Computed values

Within PBEsol+D3(BJ), the (100) face of GeSiO₄ (Cmmm) (15.3 Å thin film) (remark: doubtful: it includes the strain energy of another functional's geometry) is found to have a surface energy per unit area of 1.8 J/m2.
Within PBE, the (010) face of Ge₂BiSbTe₅ (Cm) (9.2 Å thin film) is found to have a surface energy per unit area of 0.2 J/m2.
Within PBE, the (001) face of MnP-type palladium monosilicide (Pnma) (6.1 Å thin film) (remark: doubtful: it includes the strain energy of another functional's geometry) is found to have a surface energy per unit area of 1.5 J/m2.
Within MACE-MPA-0 (machine-learned potential), the (110) face of Ta₂O₅ (tantalum(V) oxide) (Cmmm) (7.4 Å thin film) is found to have a surface energy per unit area of 0.5 J/m2.
Within MACE-MPA-0 (machine-learned potential), the (0001) surface of corundum-type In2O3 (R-3c) (12.1 Å film) is found to have a surface energy per unit area of 1.1 J/m2.
The (001) face of rutile-type zirconium oxide (6.5 Å thin film) was studied in SevenNet-l3i5+D3(BJ) (machine-learned potential), where its surface energy per unit area equals 1.6 J/m2. As measured, ZrO2 (amorphous) has a mean surface energy of 0.7 J/m² (surface enthalpy, derived from calorimetric data).
Within PET-OMat-S (machine-learned potential), the (11-20) face of Cd₂Zn₃S₄Te (R3m) (8.1 Å thin film) is found to have a surface energy per unit area of 0.2 J/m2.
Within PBE+D3(BJ), the (0001) face of B₆P (boron subphosphide) (R-3m) (7.9 Å thin film) (remark: doubtful: it includes the strain energy of another functional's geometry) is found to have a surface energy per unit area of 3.2 J/m2.
The (111) face of antifluorite magnesium plumbide (4.0 Å thin film) was studied in PW91 (remark: doubtful: it includes the strain energy of another functional's geometry), where its surface energy per unit area equals 0.5 J/m2.
The (11-20) surface of Al2NP (R-3m) (6.3 Å film) was studied in r²SCAN (remark: doubtful: it includes the strain energy of another functional's geometry), where its surface energy per unit area equals 0.2 J/m2.
Within PET-MAD-S 1.6 (machine-learned potential), the (100) face of orthorhombic perovskite strontium zirconium oxide (Pnma) (11.6 Å thin film) is found to have a surface energy per unit area of 1.4 J/m2.
Within PBE, the (11-20) surface of Li3ZnSn (R3m) (9.1 Å film) is found to have a surface energy per unit area of 0.6 J/m2.